Simulation summary

We ran ωB97X-D3(BJ) on the transition state of the gas-phase protolysis Pt(CH3)3Cp + HI → Pt(CH3)2CpI + CH4 (singlet path, step 2 of 2) and found that its H-C distance (bond that the reaction forms) is 1.14 Å and its H-C Mayer bond order (bond that the reaction forms) is 0.76.
We ran ωB97X-D3(BJ) on the pre-reaction complex of the gas-phase protolysis Ga(C₂H₅)₃ + CH₃SH → Ga(C₂H₅)₂(CH₃S) + C₂H₆ (singlet) and found that its H-C distance (bond that the reaction forms) is 3.24 Å and its H-C Mayer bond order (bond that the reaction forms) is 0.00.
When the product complex of the gas-phase protolysis Ru(C2H5)Cp(CO)2 + PH3 → Ru(C2H5)(PH2)(CO)2 + CpH (singlet) is calculated with ωB97X-D3(BJ), the H-C distance (bond that the reaction forms) is 1.10 Å and the H-C Mayer bond order (bond that the reaction forms) is 0.92.
When the transition state of the gas-phase protolysis Ir(EtCp)(CO)2 + HI → IrI(CO)2 + EtCpH (singlet path; EtCpH: 1-ethylcyclopentadiene) is calculated with ωB97X-D3(BJ), the H-C distance (forming bond) is 1.31 Å and the H-C Mayer bond order (forming bond) is 0.53.
When the reactant complex of the gas-phase protolysis YCp3 + N2H4 → Y(NH2NH)Cp2 + CpH (singlet) is calculated with ωB97X-D3(BJ), the H-C distance (bond that the reaction forms) is 2.60 Å and the H-C Mayer bond order (bond that the reaction forms) is 0.00.
When the transition state of the gas-phase reaction Ru(C2H5)Cp(CO)2 + SiH3OH → Ru(OSiH3)Cp(CO)2 + C2H6 (singlet path, step 1 of 2; second reactant: a molecular model of a lone silanol, in its smallest model; surface modeled: silica) is calculated with ωB97X-D3(BJ), the H-C distance (bond that the reaction forms) is 1.24 Å and the H-C Mayer bond order (bond that the reaction forms) is 0.55.
When the transition state of the gas-phase protolysis Rh(EtCp)(cod) + HCl → Rh(cod)Cl + EtCpH (singlet path; EtCpH: 1-ethylcyclopentadiene, cod: 1,5-cyclooctadiene) is calculated with ωB97X-D3(BJ), the H-C distance (forming bond) is 1.24 Å and the H-C Mayer bond order (forming bond) is 0.60.